Calculations on interstitial Si in β-Si3N4 in P63/m (charge +2) with r²SCAN yield a Bader charge of one N atom 2.8 Å from the defect center of -2.30 e, a Bader charge of one N atom 2.9 Å from the defect center of -2.29 e, a Bader charge of one N atom 3.0 Å from the defect center of -2.29 e, a Bader charge of one Si atom 3.0 Å from the defect center of 3.08 e, a mean Bader charge per atom for 2 Si atoms lying 3.1 Å from the defect center of 3.08 e and a Bader charge of one N atom 3.1 Å from the defect center of -2.30 e.